amorphous SiO2 surface with a coverage of 4.1 OH/nm², etch step (*O)SiF3 + Cl2(g) → *OCl + SiClF3(g) (Cl2 breaking the last Si-O back bond; once the site has reacted with 1 HF), at the silicon atom originally bound to fluorine at 1.56, 1.57 and 1.58 Å and to oxygen at 1.59 Å, with the 1.59 Å bond being cleaved, 1.45 nm² slab model
functional: RPBE//r2SCAN+rVV10
remark: not checked against measurements; one patch of a glass that a learned potential made; one site of one small amorphous model; the surface is metastable, as it has a lower form
reactant adsorption energy (negative if bound): 0.04 eV
reaction energy from separated reactants to separated products: 1.19 eV
energy of reaction from infinitely separated reactants to surface-bound products prior to desorption: 1.45 eV
energy required to desorb the volatile reaction product: -0.26 eV

amorphous Al2O3 with no adsorbates or capping groups, etch step COF2(g) → COF (on 1 Al and 1 O) + F (on 1 Al), with the surface's O-Al parted (COF2 breaking its C-F bond), cell area 1.11 nm²
functional: r2SCAN+rVV10
remark: not checked against measurements; one patch of a glass that a learned potential made; the adsorbed state is a chemically bound adduct; the path starts from an adduct
reactant adsorption energy (negative if bound): -1.79 eV

adsorbate-free Co(0001), reaction Si2H6 → SiH3* + SiH3* (dissociative adsorption), 0.84 nm² supercell
functional: r2SCAN+rVV10
remark: not checked against measurements
adsorption energy before reaction (negative if bound): -3.61 eV
reaction energy with the separated reactants as the zero of energy, to the product: -3.43 eV

Ge(111), with one H on each top Ge atom, etch step (*Ge)SiCl3 + HCl(g) → *GeH + SiCl4(g) (HCl breaking the last Si-Ge back bond), 1.25 nm² cell
functional: r2SCAN+rVV10
remark: not checked against measurements
reactant adsorption energy (negative if bound): -0.20 eV
reaction energy from separated reactants to separated products: -0.33 eV
energy of reaction from infinitely separated reactants to surface-bound products prior to desorption: -0.59 eV
energy required to desorb the volatile reaction product: 0.26 eV

clean GaP(110) slab, etch step CHF3(g) → CHF2 (on 1 P) + F (on 1 Ga) (CHF3 breaking its C-F bond), 1.25 nm² supercell
functional: rev-vdW-DF2//r2SCAN+rVV10
remark: not checked against measurements
adsorption energy before reaction (negative if bound): -0.23 eV
reaction energy with the separated reactants as the zero of energy: -0.90 eV

(111)-oriented BaF2 surface, ligand transfer F* + AlCl(CH3)2 → CH3* + AlFCl(CH3), which hands CH3 to a top Ba atom (originally bonded to 7 F), 1.48 nm² supercell
functional: ωB97M-V//r2SCAN+rVV10
remark: not checked against measurements
adsorption energy before reaction (negative if bound): -2.12 eV
reaction energy from the separated reactants to the separated products: 1.15 eV
energy change from the separated reactants to the products as adsorbed, desorption not included: -1.20 eV
desorption energy of the gaseous reaction product: 2.35 eV

Al-adatom-stabilized clean AlN(000-1)-(2×2) surface, reaction Al(CH3)3(g) → Al(CH3)2* + CH3* (dissociative adsorption; Al(CH3)2 goes to the N rest atom and CH3 to the Al adatom) at an adatom and the nearest rest atom (bare Al and bare N), 1.00 nm² supercell
functional: HSE06-D3(BJ)//r2SCAN+rVV10
remark: not checked against measurements
adsorption energy before reaction (negative if bound): -3.89 eV

hydroxylated monoclinic ZrO2 (001) with a bridging OH density of 7.5 nm⁻², reaction O-Zr(NMe2)3* + H2O → O-Zr(NMe2)2(OH)* + HNMe2 (co-reactant's ligand exchange; following O-H* + Zr(NMe2)4 → O-Zr(NMe2)3* + HNMe2; the grafted Zr is bonded to two O and one OH of the surface), cell area 1.07 nm²
functional: RPBE//r2SCAN+rVV10
remark: not checked against measurements
reactant adsorption energy (negative if bound): -0.12 eV
reaction energy from separated reactants to separated products: -0.52 eV
overall reaction energy at the most favourable site found (isolated reactants → isolated products): -1.78 eV
net energy change for adsorption plus surface reaction, starting from separated reactants and excluding product desorption: -0.17 eV
ΔE for desorption of the volatile product: -0.35 eV

H-terminated Si(001)-(2×1) except at the reaction site, reaction H2Se(g) → SeH* + H* (dissociative adsorption) at neighbouring atoms of two dimers in one row (bare Si and bare Si), 2.36 nm² supercell
functional: ωB97M-V//r2SCAN+rVV10
remark: not checked against measurements
adsorption energy before reaction (negative if bound): -0.90 eV
reaction energy with the separated reactants as the zero of energy, to the product: -3.32 eV

hydrogen-terminated InN(0001) surface, reaction GaCl(g) + H* → GaHCl* (insertion in a surface bond) at a surface In atom, 75% H coverage of the top-layer atoms, lateral cell area 1.30 nm²
functional: HSE06-D3(BJ)//r2SCAN+rVV10
remark: not checked against measurements
adsorption energy before reaction (negative if bound): -1.93 eV
reaction energy with the separated reactants as the zero of energy, to the product: -2.06 eV

bare RuO2(110), etch step CHF3(g) → CHF2 (on 1 O and 1 Ru) + F (on 1 Ru) (CHF3 breaking its C-F bond), 1.18 nm² cell
functional: rev-vdW-DF2//r2SCAN+rVV10
remark: not checked against measurements; its electronic state is in doubt; r2SCAN+rVV10's magnetism here may be an artefact
adsorption energy before reaction (negative if bound): -0.59 eV
reaction energy with the separated reactants as the zero of energy: -1.76 eV

otherwise hydrogen-terminated diamond(111), reaction PH3(g) → PH2* + H* (dissociative adsorption) at two neighbouring top atoms (bare C and bare C), 0.88 nm² supercell
functional: HSE06-D3(BJ)//r2SCAN+rVV10
remark: not checked against measurements; a structure isn't fully relaxed; its electronic state is in doubt
adsorption energy before reaction (negative if bound): -0.31 eV
reaction energy with the separated reactants as the zero of energy, to the product: -3.60 eV

LiF(100), ligand transfer F* + PCl3 → Cl* + PFCl2, which hands Cl to a top Li atom (originally bonded to 5 F), 1.18 nm² cell
functional: RPBE//r2SCAN+rVV10
remark: not checked against measurements
adsorption energy before reaction (negative if bound): 0.24 eV
ΔE (separated reactants → separated products, most stable surface structure found): 0.22 eV

bare HfO2(-111) (monoclinic), reaction SiH3(NSi2H6) → SiH3* + NSi2H6* (dissociative adsorption), cell area 1.31 nm²
functional: r2SCAN+rVV10
remark: not checked against measurements
reactant adsorption energy (negative if bound): -1.76 eV
E_rxn of the product vs. separated reactants: -2.25 eV

hydroxylated hexagonal La2O3(0001) (10.0 OH nm⁻²), reaction O-H* + InMe3 → O-InMe2* + CH4 (first ligand exchange), 1.20 nm² supercell
functional: ωB97M-V//r2SCAN+rVV10
remark: not checked against measurements
adsorption energy before reaction (negative if bound): -1.60 eV
reaction energy from separated reactants to separated products, best site found: -2.04 eV

otherwise clean InP(111)A-2×2, reaction AsH3(g) + CH3* → AsH2* + CH4(g) (exchange with a surface group; the molecule's H atom bonds to the surface group's C atom, and the rest of the molecule stays on the surface) at a surface In atom, a neighbouring P bears H, 1.80 nm² cell
functional: rev-vdW-DF2//r2SCAN+rVV10
remark: not checked against measurements
adsorption energy before reaction (negative if bound): -0.36 eV
reaction energy from separated reactants to separated products: -1.12 eV
E_rxn with the gaseous product still adsorbed, relative to the separated reactants: -1.25 eV
energy cost of desorbing the gaseous product from the surface: 0.13 eV

adsorbate-free Al(111), reaction SiCl4 → SiCl3* + Cl* (dissociative adsorption), 1.10 nm² supercell
functional: r2SCAN+rVV10
remark: not checked against measurements
adsorption energy before reaction (negative if bound): -0.36 eV
reaction energy with the separated reactants as the zero of energy, to the product: -1.00 eV
reaction energy at the most stable site found, from separated reactants to product: -1.06 eV

β-Si3N4(0001) surface with 6.0 NH2 groups and 6.0 NH groups per nm², etch step (*N)2(*NH)TiF + HF(g) → (*N)2TiF2···*NH2 (HF adding across the Ti-N back bond (to *NH); Ti in place of the reacting Si atom), cell area 1.50 nm²
functional: HSE06-D3(BJ)//r2SCAN+rVV10
remark: not checked against measurements
reactant adsorption energy (negative if bound): -0.68 eV
product energy minus the sum of the isolated reactant energies: -0.85 eV

clean MgO(100) slab, ligand transfer O* + BF3 → O-BF2* + F*, which hands F to a top Mg atom (originally bonded to 5 O), 1.41 nm² supercell
functional: HSE06-D3(BJ)//r2SCAN+rVV10
remark: not checked against measurements
adsorption energy before reaction (negative if bound): -2.29 eV
reaction energy with the separated reactants as the zero of energy: 0.01 eV

bare wurtzite ZnO(10-10), reaction AlCl3 → AlCl2* + Cl* (dissociative adsorption), 1.34 nm² cell
functional: HSE06-D3(BJ)//r2SCAN+rVV10
remark: not checked against measurements
reactant adsorption energy (negative if bound): -3.87 eV
E_rxn of the product vs. separated reactants: -3.81 eV
reaction energy from the separated reactants to the product, at the best site found: -4.02 eV

ScF3(100) at its fivefold site, ligand transfer F* + BCl3 → Cl* + BFCl2, which hands Cl to a top Sc atom (originally bonded to 5 F; already with 1 Cl in place of as many F), 1.62 nm² cell
functional: ωB97M-V//r2SCAN+rVV10
remark: not checked against measurements
adsorption energy before reaction (negative if bound): -1.44 eV
ΔE (separated reactants → separated products, most stable surface structure found): -0.32 eV

4H-SiC(000-1) with one H on each top C atom, etch step (*Si)3CH + OH(g) → (*Si)3C• + H2O(g) (OH• taking H), 0.98 nm² supercell
functional: rev-vdW-DF2//r2SCAN+rVV10
remark: not checked against measurements; on the hexagonally stacked one of this polytype's two terraces; the gas has taken charge in one state, which semilocal DFT tends to put too low
adsorption energy before reaction (negative if bound): -0.76 eV

clean IrO2(110) slab, etch step CCl4(g) → CCl3 (on 1 Ir) + Cl (on 1 Ir), where the CCl3 is held only through its Cl, with no bond from its C to the surface (CCl4 breaking its C-Cl bond), 1.20 nm² supercell
functional: r2SCAN+rVV10
remark: not checked against measurements
adsorption energy before reaction (negative if bound): -1.96 eV

2×1-reconstructed Si(001) with rebonded SB steps, otherwise H-terminated, reaction B2H6(g) → BH3* + BH3(g) (dissociative adsorption) at two neighbouring rebonded atoms at a step's foot (bare Ge and bare Ge), 4.73 nm² supercell
functional: rev-vdW-DF2//r2SCAN+rVV10
remark: not checked against measurements
adsorption energy before reaction (negative if bound): -0.29 eV
reaction energy from separated reactants to separated products: 0.65 eV